Simulation summary

compound, case, functional, remark, "ΔE_rxn per molecule (vs uncoated surface + gas, negative if favourable) [eV]", reaction energy per unit area relative to the uncoated surface and gas-phase molecules (negative = favorable) [eV/nm²], surface work function prior to functionalisation [eV]
pristine (110) facet of W, "ordered monolayer of the phosphonic acid C12H11O3P (R-PO(OH)2 → RPO3H* + ½ H2, R = biphenyl-4-yl), 4.72 molecules per square nanometre, with 2 in the computational cell", rev-vdW-DF2, not checked against measurements, -3.60, -17.0, 5.07